Calculated properties

crystal	system	theory	remark	C 1s binding energy (referenced to the vacuum level of the adsorbate-free surface, calibrated to one measured line) [eV]
fluorinated m-HfO₂(1̄11) slab with 18.3 F atoms per nm² of surface	C atom (bonded to 2 H and 2 C) of intact adsorbed EtCOOH, areal coverage of 0.76 per square nanometer	PBEsol ΔSCF on r2SCAN+rVV10 geometries	its lab check passed, but had no case like this; the surface is metastable, as it has a lower form; a bond of the surface opens	291.65